{"formula": "defect chalcopyrite CdAl2S4", "case": "ε_biax = +1% in the (110) plane", "xc": "PET-MAD-S 1.6+D3(BJ) (machine-learned potential)", "elastic strain energy [meV atom⁻¹]": 1.251, "⟨σ∥⟩ (tension positive) [GPa]": 0.893}
{"formula": "monoclinic NbW3S7Se", "sg": "Pm, No. 6", "case": "ε_biax = +1% in the (001) plane", "xc": "GFN1-xTB (tight binding)", "elastic strain energy [meV atom⁻¹]": 2.278, "⟨σ∥⟩ (tension positive) [GPa]": 1.923}
{"formula": "ordered Hf0.5Zr0.5Se1.5Te0.5", "case": "two-dimensional crystal, strained +0.5% along both in-plane axes", "xc": "PET-OMAD-S (machine-learned potential)", "elastic strain energy [meV atom⁻¹]": 0.383, "average in-plane stress (tensile positive) [N/m]": 0.301}
{"formula": "rhombohedral B2NP", "sg": "R3m, No. 160", "case": "ε_biax = -1% in the (0001) plane", "xc": "DFT (LDA)", "elastic strain energy [meV atom⁻¹]": 2.908, "⟨σ∥⟩ (tension positive) [GPa]": -5.373}
{"formula": "spinel Y2CdS4", "case": "ε_biax = +3% in the (001) plane", "xc": "PET-OMat-S (machine-learned potential)", "elastic strain energy [meV atom⁻¹]": 10.27, "⟨σ∥⟩ (tension positive) [GPa]": 2.115}
{"formula": "orthorhombic W2MoSi6", "sg": "C222, No. 21", "case": "+2.4% biaxial strain parallel to (001), zero out-of-plane strain", "xc": "PET-MAD-S 1.6 (machine-learned potential)", "elastic strain energy [meV atom⁻¹]": 21.16, "⟨σ∥⟩ (tension positive) [GPa]": 10.00}
{"formula": "cubic Tl2SiF6", "sg": "Fm-3m, No. 225", "case": "-3% biaxial strain parallel to (111), zero out-of-plane strain", "xc": "rev-vdW-DF2", "elastic strain energy [meV atom⁻¹]": 5.952, "⟨σ∥⟩ (tension positive) [GPa]": -2.063}
{"formula": "hexagonal LiIO3", "sg": "P6_3, No. 173", "case": "ε = +3% along [0001], all other strain components zero", "xc": "DFT (LDA)", "elastic strain energy [meV atom⁻¹]": 2.242, "stress along the uniaxial loading direction (positive for tension) [GPa]": 2.019}